Q: What does hybrid DFT (HSE06) give for La3PtSi3 [P-1]?
A: The density of states within about 0.4 eV of the Fermi level is 0.505 states/eV per atom.

Task: estimate the DFT (r2SCAN) result for Mn on the Pd site (Mn_Pd) (4-fold site) in Pd6Ge2S [P-62m] (16.7% Mn).
Answer: density of states within about 0.4 eV of the Fermi level 0.347 states/eV per atom, spin polarisation near the Fermi level 2.77 %, net spin moment of the cell 2.415 μB and largest spin moment on one atom 2.934 μB

Q: What does DFT-PBEsol give for Cu3PS4 [P-43m]?
A: The density of states within about 0.4 eV of the Fermi level is 0.237 states/eV per atom.

Q: What does rVV10 give for neutral Te on the Nb site (Te_Nb) in 2H-NbTe2 (24-atom cell)?
A: The density of states within about 0.4 eV of the Fermi level is 0.673 states/eV per atom.